Computed values

indium gallium oxide (amorphous, 3 In per 1 Ga), O atom (bonded to 2 In and 1 Ga; to 3 In and 1 Ga without the defect; 2.05 Å from the defect) at an O vacancy (charge 0; the missing O was bonded to 4 In; nearest metals In at 1.9 Å, In at 2.1 Å, In at 2.3 Å, In at 3.0 Å and Ga at 3.2 Å) / r2SCAN (remark: such values missed their lab check; a learned potential made the glass; it may ionize in a larger cell) / ¹⁷O quadrupole coupling constant (C_Q) 3.26 MHz / quadrupolar asymmetry 0.37
SiBr4 adsorbed on Si-terminated ZrSi2(021) (axes c < a < b) / rev-vdW-DF2 / largest Br-Si bond length inside the adsorbate 2.23 angstrom
Ru(PhEt)(chd) adsorbed on Ru(0001) precovered with 10.1 H per nm², 1.59 nm² cell, PhEt: ethylbenzene, chd: 1,3-cyclohexadiene / RPBE//rev-vdW-DF2 (remark: the same calculation in rev-vdW-DF2 missed its lab check on clean surfaces; the search may have missed a lower arrangement of the layer) / adsorption energy (negative values indicate binding) 0.78 eV / change in E_ads with respect to the pristine surface (positive = less strongly bound) 0.39 eV
Pca2₁ HfO2, (101) film at -3% biaxial strain, single domain, axis 1 the long one and 3 along the polarization as counted from fluorite / LDA (remark: not checked against measurements) / e33 -1.96 C/m² / e31 -1.19 C/m² / e32 -1.90 C/m² / e15 -0.16 C/m² / e24 0.69 C/m²
amorphous TiO2 film surface with an areal OH density of 4.1/nm², reaction [C5H7O2]* + HfCl4 → Cl* + [C5H7O2]HfCl3* at a full inhibitor layer of acetylacetone (enol) (bound by Hacac + OH* → C5H7O2* + H2O; 2.0 per nm²), 1.46 nm² cell / ωB97M-V//r2SCAN+rVV10 (remark: not checked against measurements; a higher saddle may lie on the way; one patch of a glass that a learned potential made) / apparent activation energy relative to the separated reactants -0.87 eV / Ea from the adsorbed state 1.24 eV
WI surface species on an WSi2(112) slab (tetragonal, Si-terminated) / rev-vdW-DF2 / net Bader charge of the adsorbate -0.06 e / adsorption-induced work function change at a coverage of one adsorbate per 1.24 nm² 0.09 eV / largest harmonic frequency of the adsorbed species 214 cm^-1
bare C54 TiSi2(001) surface, inhibitor layer of 3-hexyne (bound by hexyne → C6H9* + H*), 1.57 nm² cell / RPBE//r2SCAN+rVV10 (remark: r2SCAN+rVV10 missed its lab check on layers' densities and losses; the slab has a lower form) / reaction energy per additional molecule on increasing the coverage from 0 to 0.6 nm⁻² -0.84 eV / reaction energy per additional molecule on increasing the coverage from 0.6 to 1.3 nm⁻² -0.39 eV / reaction energy per additional molecule on increasing the coverage from 1.3 to 1.9 nm⁻² -0.10 eV / reaction energy per additional molecule on increasing the coverage from 1.9 to 2.6 nm⁻² -0.05 eV / reaction energy per additional molecule on increasing the coverage from 2.6 to 3.2 nm⁻² 2.56 eV
wurtzite AlN with B on 8.33% of the cation sites, with the dopants filling whole columns along c, stress-free, Al44B4N48 cell, uniform polarization reversal through the layered hexagonal structure / r2SCAN+rVV10 / c-axis spontaneous polarization, half the polarization change on switching 138.5 μC/cm2 / mean anion displacement relative to the cations 1.157 angstrom / mean effective charge of an anion over its switching displacement -2.97 e
trigonal tellurium, W(i) / HSE06 (remark: an unsure finite-size correction; a lower state may be missing; spin-orbit coupling matters here, and is left out; less sure for a partly filled d or f shell; a charge may not be stable; this method missed its lab check) / (3+/1+) charge transition level above the VBM 0.13 eV / (3+/1+) charge transition level below the CBM 0.59 eV / (0/2-) charge transition level above the VBM 0.72 eV / (0/2-) charge transition level below the CBM 0.00 eV
[Ge(C6H4O2)(OH)2(H2O)] species in an aqueous medium, trigonal bipyramidal, singlet, ligand bound by 2 phenolic O; ligand, in any protonation state: catecholate / B3LYP-D4/C-PCM with no outer waters / highest normal-mode frequency (harmonic) 3791 cm^-1
incoming H atom adsorbed on Mo(110) with 2.9 (CH3)3CN per nm² already on the surface, 1.75 nm² cell / optB88-vdW//rev-vdW-DF2 (remark: the same calculation in rev-vdW-DF2 missed its lab check on clean surfaces; the clean surface's cell may differ in width) / change in E_ads with respect to the pristine surface (positive = less strongly bound) -0.06 eV
solid Cu(C7H10F6NO)2 (C7H10F6NO has SMILES CNC(C)CC([O-])(C(F)(F)F)C(F)(F)F), molecular crystal, space group P2/c, 2 formula units per primitive cell / rev-vdW-DF2 (remark: this method missed its lab check on differences between like compounds; probably too high, as the crystal has no thermal expansion or disorder) / molar sublimation entropy Δ_subS_m(298 K, 1 bar) 218 J/(mol K)
titanium trialuminide (Al3Ti) (#139), Al randomly substituted for Ti, D022 structure, 3.1 per 100 lattice sites, or 12% of the Ti sites, atoms at rest, averaged over directions / r2SCAN + Kubo-Greenwood on PBEsol geometries (remark: not checked against measurements) / electrical resistivity in the T → 0 limit 78.6 μΩ-cm / specific residual resistivity of the defects ρ0/c 25 μΩ cm per % of sites
nitrided SiO2 on Si(001), O atom (bonded to 2 Si at 1.61 to 1.64 Å with an angle of 152°; 2.0 Å from the defect's centre; 5.5 Å into the amorphous SiO2 from the interface) at a Si dangling bond (backed by three O) with added F (charge 0; 5.6 Å into the amorphous SiO2 from the interface) in a stack / r2SCAN ΔSCF on HSE06 geometries (remark: atoms' shifts narrowly missed their lab check; one small model of the interface) / O 1s core-level shift with respect to the mean binding energy in the interior of a-SiO2 without the defect 0.32 eV
the reaction cyclo[CH2CH2CH2CH2CHCH]* → cyclo[CH2CH2CH2CHCHCH]* + H* on Al-terminated γ-TiAl(110) / optB88-vdW//rev-vdW-DF2 (remark: the same calculation in rev-vdW-DF2 missed its lab check) / activation energy from the adsorbed reactant 1.23 eV / saddle-point energy with respect to the gaseous reactant 0.58 eV
gas-phase reaction SiH2Br2 + NH3 → SiHBr2(NH2) + H2 / transition-state theory on ωB97M-V//PBE0-D3(BJ) (remark: not checked against measurements; the barrier from the reactants' complex may be much higher) / log10 of the pseudo-first-order rate constant in s⁻¹ at 100 Pa of co-reactant and 200 °C -13.4 / log10 of the pseudo-first-order rate constant in s⁻¹ at 100 Pa of co-reactant and 300 °C -10.6 / log10 of the pseudo-first-order rate constant in s⁻¹ at 100 Pa of co-reactant and 400 °C -8.5
amorphous In-Ga-Zn oxide (In:Ga:Zn = 1:1:2), Zn atom (with a share of the trapped electrons; neighbours O at 1.94 and 2.01 Å; nearest metal Zn at 2.50 Å; 3.21 Å from the defect) at an O vacancy holding one H (charge -1; as H on metal; the missing O was bonded to 1 Ga and 2 Zn; nearest metals Ga at 1.8 Å, Zn at 2.0 Å, Zn at 2.6 Å, Zn at 3.2 Å and Zn at 3.7 Å) / r2SCAN (remark: a learned potential made the glass; it may ionize in a larger cell; metals trap two of the electrons, and in HSE06 such forms are almost never as stable as charge +1; includes a lasting rearrangement of the glass) / ns(defect) − ns(no defect) within the same atom's sphere 0.14
gaseous Mn(MeCp)⁺, sextet, cation of: (methylcyclopentadienyl)manganese / ωB97X-D3(BJ) / length of the shortest bond between central Mn and ligand C 2.248 angstrom / longest Mn–C distance from the central atom to a ligand 2.273 angstrom
first transition state in the aqueous cleavage of the Si-O bond of Si(CH3)3-OSi(CH3)2(OSi(CH3)3) by OH⁻, 3 further explicit waters, etchant at 1 mol/L, associative path; at this point: Si-O forms / ωB97M-V/SMD//B3LYP-D4 / Wiberg bond order between the central Si and the leaving O 0.56 / net atomic charge of the silicon centre from intrinsic atomic orbitals 1.52 e / IAO atomic charge on the departing O atom -1.03 e / WBI(Si–O, forming) 0.27
isolated neutral Ti–As atom pair, lowest electronic state found, classical scattering by the repulsive part of the potential, Ti striking As at rest, by laboratory energy / scalar-relativistic r2SCAN (remark: not checked against measurements) / nuclear stopping cross section at 164 eV 296 eV Å² / nuclear stopping cross section at 492 eV 537 eV Å² / nuclear stopping cross section at 1639 eV 893 eV Å² / nuclear stopping cross section at 4917 eV 1350 eV Å²
β-silicon nitride, C(i), charge 0, spin 1, about Cs symmetry, nucleus: Si with 3 N at 1.71 to 1.74 Å and 1 C at 1.86 Å, 2.35 Å from the atom with the most spin / HSE06 (remark: the isotropic part lacks core polarization) / isotropic HFCC of ²⁹Si -41.8 MHz / A_dip(²⁹Si) (A∥ = A_iso + 2A_dip) -3.68 MHz
gas-phase electron-impact dissociative ionization Ni(CO) + e⁻ → CO⁺ + Ni + 2e⁻ / r2SCAN-D4//ωB97X-D3(BJ) (remark: not checked against measurements; the double hybrid and the other functionals disagree; an electronic state is unsure) / thermochemical threshold Eth(0 K) 15.86 eV
α-In2Se3-type monolayer of In2S3 at the transition state of uniform reversal with its dipole opposite to the polar form's, the polar form is taken with its fourfold metal below and sixfold above, in an applied vertical field D/ε0, positive upward, atoms held fixed / r2SCAN+rVV10 (remark: not checked against measurements) / energy at -2 V/nm minus that of the polar form in the same field 66.38 meV per 5-atom cell / energy at -1 V/nm minus that of the polar form in the same field 45.45 meV per 5-atom cell / energy at -0.4 V/nm minus that of the polar form in the same field 32.93 meV per 5-atom cell / energy at 0 V/nm minus that of the polar form in the same field 24.60 meV per 5-atom cell / energy at 0.4 V/nm minus that of the polar form in the same field 16.28 meV per 5-atom cell / energy at 1 V/nm minus that of the polar form in the same field 3.82 meV per 5-atom cell
diamond cubic Si (Fd-3m), N on Si's site next to interstitial N, charge 0, C2 symmetry, local vibrational mode: the 3rd highest of 4, shared by the defect's N and N / r2SCAN / mode KE fraction on one Si at 1.82 Å from defect N (lower of 2 values) 0.03 / tilt of the oscillation direction away from ⟨111⟩ for the other N atom of the defect complex 8 °